Simulation summary

tetragonal SrZrO3 (I4/mcm) | DFT-PBEsol (remark: without LO-TO splitting) | highest phonon wavenumber at q = 0 (without LO–TO splitting): 798 cm-1
SrTi2ZrO6 (P4/mmm) | DFT-PBEsol | V/N: 11.4 Å^3/atom
Ti3MoAl2 (P-3m1) | DFT-PBEsol (remark: doubtful: the average over energy may be far from the value at the Fermi level itself, and can even change the other way) | N(E) within ~0.2 eV of EF: 0.449 states/eV per atom
TaWMo3 (Cm), (001) plane strained biaxially by -3.6% | DFT-r2SCAN | V/N: 15.7 Å^3/atom
LaRh2P (Cmmm) | MS0 | V/N: 18.1 Å^3/atom
In2Al2STe3 (P3m1), +2% equibiaxial strain in (0001), other strain components zero | rev-vdW-DF2 (remark: doubtful: the gap is so narrow that the bands may be inverted) | electron effective mass m*: 0.12 m0
WMoO6, 2D sheet, in-plane εxx = εyy = -1% | DFT (LDA) (remark: doubtful) | E_vac − E_CBM: 7.90 eV
Mg2RhAl3 (R-3m), at 5 gigapascals | HSE03 | calculated band gap Eg: 0.00 eV